DFT results

* Ba6Ni5O15 in R32: SOGGA11 calculated energy separation between the highest filled and lowest empty states 0.057 eV
* Ga5Co in #140, neutral vacancy on the Ga sublattice (VGa) (9-fold site), 24-atom cell: DFT (PBEsol) mean density of states in a window of roughly ±0.4 eV centred on E_F 0.399 states/eV per atom
* NiPS in #29, neutral vacancy on the Ni sublattice (VNi), 24-atom cell: r2SCAN meta-GGA mean density of states in a window of roughly ±0.4 eV centred on E_F 0.447 states/eV per atom
* Ga3Fe5 in #65: HSE06 hybrid DFT mean density of states in a window of roughly ±0.4 eV centred on E_F 0.280 states/eV per atom, degree of spin polarisation around E_F -20.31 %, maximum site-projected spin moment 3.076 μB